{"formula": "GaS (gallium(II) sulfide)", "sg": "No. 12", "lab value": "GaS (P63/mmc): formation enthalpy = -196 kJ/mol", "xc": "PET-OMAD-S+D3(BJ) (machine-learned potential)", "formation energy [eV/atom]": -0.7}
{"formula": "Bi4Se3O4", "sg": "No. 38", "xc": "DFT-LDA", "remark": "doubtful: it includes the strain energy of another functional's geometry", "formation energy [eV/atom]": -1.0}
{"formula": "MgPb7Se8", "sg": "No. 12", "xc": "GGA-PBEsol", "formation energy [eV/atom]": -0.6}
{"formula": "Mg2ZrSc5Ru4", "sg": "No. 139", "xc": "r²SCAN", "formation energy [eV/atom]": -0.5}
{"formula": "ScSbSe3", "sg": "No. 11", "case": "two-dimensional (2D) nanosheet, 1 layer", "xc": "vdW-DF-cx", "remark": "doubtful: it includes the strain energy of another functional's geometry", "formation energy [eV/atom]": -0.9}
{"formula": "Sr3Au2Al7", "sg": "R-3m", "xc": "rMS-RPBEl", "remark": "doubtful: it includes the strain energy of another functional's geometry", "formation energy [eV/atom]": -0.4}
{"formula": "Mg3N2 (magnesium nitride)", "sg": "No. 206", "lab value": "formation enthalpy = -460.8 kJ/mol, or -0.9552 eV/atom (298 K)", "xc": "PET-OMat-S (machine-learned potential)", "formation energy [eV/atom]": -0.8}
{"formula": "AgGa2AsSe2", "sg": "No. 119", "xc": "MACE-MPA-0 (machine-learned potential)", "formation energy [eV/atom]": -0.4}
{"formula": "ZrMoTe4", "sg": "No. 8", "xc": "SevenNet-l3i5 (machine-learned potential)", "remark": "doubtful: it includes the strain energy of another functional's geometry", "formation energy [eV/atom]": -0.5}
{"formula": "TaNiGa", "sg": "No. 107", "xc": "r2SCAN-L", "remark": "doubtful: it includes the strain energy of another functional's geometry", "formation energy [eV/atom]": -0.3}
{"formula": "Ag4Au4Al", "sg": "No. 8", "xc": "SG4", "remark": "doubtful: it includes the strain energy of another functional's geometry", "formation energy [eV/atom]": -0.1}
{"formula": "NaCd2InS4", "sg": "I-42m", "xc": "PET-OMAD-S (machine-learned potential)", "formation energy [eV/atom]": -0.7}